Task: estimate the r2SCAN+rVV10 result for dangling bond on a germanium atom with two Ge and one O nearest neighbors, in the vicinity of the Al2O3/Ge(001) interface (0.3 Å into the Ge from interface 2, the lower (001) face of Ge against Al2O3, total charge 0, reaction: Ge-H + HF → Ge-F + H2) (remark: one path at one site in one model; not checked against measurements).
Answer: energy of the transition state relative to the neutral passivated site alone and HF in the gas 1.21 eV and reaction energy from separated reactants to separated products -0.14 eV